Simulation summary

hybrid DFT (HSE06) run on Ru2Co [P-6m2, hexagonal], (11-20) surface, 7.9 Å film finished: vacuum work function = 4.19 eV
DFT-PBEsol run on Zn4SSe3 [Cm], (010) surface, 9.8 Å film finished: surface energy per unit area = 0.43 J m⁻²
HSEsol run on U2N3 (uranium sesquinitride) [P-3m1, trigonal] finished: theoretical electronic band gap = 0.00 eV
PBEsol+DMFT run on Ni2Cu7 [P-62m, hexagonal] finished: largest screened d-shell local moment in the paramagnetic phase = 0.220 Bohr magnetons, maximum instantaneous local moment of a d shell = 0.981 Bohr magnetons
r2SCAN+rVV10 run on SnGe8Si3 [P3m1, trigonal], germanium-site arsenic (site 1 of 8), 1 in 32 finished: energy of substitution = 0.45 eV
SevenNet-0 (machine-learned potential) run on RbNbS3 [Cmc2_1, orthorhombic] finished: atomic volume = 27.5 A^3/atom
DFT (r2SCAN) run on HfRuPdGa [I-4m2, tetragonal], (100) surface, 4.2 Å film finished: surface energy per unit area = 1.86 J m⁻²
DFT (r2SCAN) run on orthorhombic lanthanum tantalate, oxygen-site bromine (site 3 of 4), 1 in 16 (remark: doubtful: it includes the strain energy of another functional's geometry) finished: energy of substitution = 5.74 eV